Computed values

Tm2O2(CN2) (space group P-3m1)
functional: DFT (r2SCAN)
K0: 143 GPa

Cu₂SO₄ (space group Fddd, #70)
functional: r²SCAN+rVV10
K0: 72 GPa

Bi₄InSe₇ (space group P3̄m1, #164)
functional: r²SCAN+rVV10
K0: 33 GPa

MgTiF₆ (space group R3̄, #148)
functional: r²SCAN+U+rVV10
K0: 25 GPa